r²SCAN+D3(BJ) predicts that Mg5Rh6Bi in C2/m has a density of states within about 0.4 eV of the Fermi energy of 0.334 states/eV per atom.

PET-OMAD-S (machine-learned potential) predicts that tetragonal Ag₃Te₂ in P4̄2₁m has a cell volume per atom of 25.2 A^3/atom.

PBEsol+D3(BJ) predicts that the (010) facet of monoclinic Al₂In₃P₃Sb₂ in Cm (4.2 Å film) has an E_vac − E_CBM of 3.48 eV.

HSE06 predicts that Ni substituting for Rh (site 1 of 2) in RhSi3As2 in P1 (1 in 6) (remark: doubtful: it includes the strain energy of another functional's geometry) has a substitution energy of 1.95 eV.